Computed values

1. AgCoAl (I4mm): GGA-PBEsol theoretical band gap 0.00 eV
2. trigonal MoNbS$_2$Se$_2$ (P3m1), biaxial ε$_∥$ = -0.8%, (0001) plane: GGA-PBE theoretical band gap 0.00 eV
3. monoclinic Ga$_3$InO$_6$ (Cm): PBE+D3(BJ) theoretical band gap 1.93 eV; vs expt.: (In0.25Ga0.75)2O3 (alloy): band gap = 4.55 eV (PLD film)
4. rhombohedral MgO$_2$Zn (R-3m): GW (G₀W₀@PBE) theoretical band gap 4.86 eV; vs expt.: Mg0.5Zn0.5O (alloy): band gap = 4.5 eV (film, metastable solid solution)